{"formula": "orthorhombic K2FeTiO4", "sg": "Pca2_1", "xc": "r2SCAN+U", "largest atomic moment [μB]": 3.32, "magnetisation [T]": 0.00, "lead of parallel spins over the best other order [meV per magnetic atom]": -3}
{"formula": "Ba3Th2Ge3", "sg": "P63/mcm", "xc": "r2SCAN+rVV10", "remark": "the magnetic order is undecided", "largest atomic moment [μB]": 0.09, "magnetisation [T]": 0.06, "size of the spin polarisation at Fermi level [%]": 28}
{"formula": "Fe12GeSi8Te3", "sg": "P4mm", "xc": "r2SCAN", "largest atomic moment [μB]": 2.20, "magnetisation [T]": 0.00, "size of the spin polarisation at Fermi level [%]": 0.00, "lead of parallel spins over the best other order [meV per magnetic atom]": -93}
{"formula": "Ca7Ti8TcO24", "sg": "Pm", "xc": "r2SCAN", "remark": "the magnetic order is undecided", "largest atomic moment [μB]": 3.27, "magnetisation [T]": 0.13, "lead of parallel spins over the best other order [meV per magnetic atom]": -1}
{"formula": "rhombohedral Zr2Co3Sn2", "sg": "R3m", "xc": "r2SCAN", "largest atomic moment [μB]": 1.46, "magnetisation [T]": 0.00, "size of the spin polarisation at Fermi level [%]": 0.00}
{"formula": "FeCo2Pd3", "sg": "P4/mmm", "xc": "r2SCAN", "largest atomic moment [μB]": 2.98, "magnetisation [T]": 1.11, "size of the spin polarisation at Fermi level [%]": 57, "lead of parallel spins over the best other order [meV per magnetic atom]": 5}
{"formula": "tetragonal Gd2Bi4O9", "sg": "I4/m", "xc": "r2SCAN", "remark": "the magnetic order is undecided", "largest atomic moment [μB]": 6.86, "magnetisation [T]": 0.00, "lead of parallel spins over the best other order [meV per magnetic atom]": -2}
{"formula": "Co4Ni5Ge", "sg": "Cmmm", "xc": "r2SCAN", "remark": "the magnetic order is undecided", "largest atomic moment [μB]": 2.02, "magnetisation [T]": 1.04, "size of the spin polarisation at Fermi level [%]": 64, "lead of parallel spins over the best other order [meV per magnetic atom]": 0.0}